DFT results

Within PBEsol, PtCuAl2 (P-6m2) is found to have a ΔEf of -0.44 eV atom⁻¹.

Ti3VCN3 (P4mm) was studied in r²SCAN, where its ΔEf equals -1.55 eV atom⁻¹.

TiNb2CN2 (I4/mmm) was studied in RPBE (remark: doubtful: it includes the strain energy of another functional's geometry), where its ΔEf equals -0.95 eV atom⁻¹.

Ba3Li (Fm-3m) was studied in PBEsol, where its ΔEf equals 0.12 eV atom⁻¹.